{"compound": "cubic ordered Mg0.125Zn0.875Se", "space_group": "F-43m, cubic", "system": "Mg-site Ca (Ca(Mg)), ordered alloy", "method": "HSE06", "r_min(Ca–Se), charge state q = 0 [angstrom]": 2.73, "distance of the Ca atom from the lattice site, charge 0 [angstrom]": 0.02}
{"compound": "2H-MoSe2", "system": "Mo-site Ca (Ca(Mo))", "method": "HSE06", "remark": "this charge state isn't settled", "r_min(Ca–Se), charge state q = -3 [angstrom]": 2.70, "distance of the Ca atom from the lattice site, charge -3 [angstrom]": 0.02}